When Al<sub>2</sub>Ir (Pmmm, no. 47) (in the unit cell of Al<sub>2</sub>Cu) is calculated with r2SCAN meta-GGA, the calculated E<sub>g</sub> is 0.00 eV.
When Zn<sub>5</sub>CdTe<sub>5</sub>Se (Cm, no. 8) is calculated with GW (G0W0@HSE06), the calculated E<sub>g</sub> is 2.02 eV.
When AuSnSb (F-43m, no. 216) is calculated with MGGAC, the calculated E<sub>g</sub> is 0.00 eV.
When NiAs-type PtSn (P63/mmc) (+0.8% biaxial strain in the (11-20) plane) is calculated with HSE06 hybrid DFT, the calculated E<sub>g</sub> is 0.00 eV. When unstrained PtSn (B8_1, P63/mmc) is measured, the band gap is 0 eV (a metal, no gap).
When Nb<sub>4</sub>Li<sub>3</sub> (P6/mmm, no. 191) is calculated with HSE06 hybrid DFT, the calculated E<sub>g</sub> is 0.00 eV.
We ran HSE06 hybrid DFT on chalcopyrite silver gallium ditelluride ([110] axis strained uniaxially by -0.75%) and found that its calculated E<sub>g</sub> is 1.20 eV. Experimentally, unstrained AgGaTe2 (chalcopyrite, I-42d) has a band gap of 1.32 eV (300 K).
We ran r2SCAN meta-GGA on Sr<sub>4</sub>Ir<sub>2</sub>Pt<sub>2</sub>CN<sub>3</sub> (Fmmm, no. 69) and found that its calculated E<sub>g</sub> is 0.00 eV.
We ran rVV10 on MgMoSe<sub>4</sub> (C2/c, no. 15) ((010) biaxial strain, ε = -3%) and found that its calculated E<sub>g</sub> is 0.00 eV.
When GePb<sub>3</sub>C<sub>3</sub>Sn (Cm, no. 8) is calculated with HSE06 hybrid DFT, the calculated E<sub>g</sub> is 0.00 eV.
We ran evGW0@r²SCAN on GaAl<sub>4</sub>BAs<sub>6</sub> (Cm, no. 8) and found that its calculated E<sub>g</sub> is 1.54 eV.
We ran TM on LiZn<sub>2</sub>GaO<sub>4</sub> (I-42m, no. 121) and found that its calculated E<sub>g</sub> is 1.75 eV.
We ran M08-HX on MgS<sub>2</sub> (Pa-3, no. 205) and found that its calculated E<sub>g</sub> is 6.07 eV.
When ZnSn<sub>2</sub>C<sub>3</sub>N<sub>6</sub> (C2/m, no. 12) (at 16 GPa) is calculated with SCAN, the calculated E<sub>g</sub> is 0.34 eV.
When Zr<sub>4</sub>Ga<sub>2</sub>CN (P-3m1, no. 164) is calculated with DFT (PBEsol), the calculated E<sub>g</sub> is 0.00 eV.
When ordered Mg<sub>0.75</sub>Zn<sub>0.25</sub>Se (I-42m, no. 121) is calculated with HSE06 hybrid DFT, the calculated E<sub>g</sub> is 3.29 eV.
When Pd<sub>5</sub>Ni (P4/mmm, no. 123) is calculated with HSE06 hybrid DFT, the calculated E<sub>g</sub> is 0.00 eV.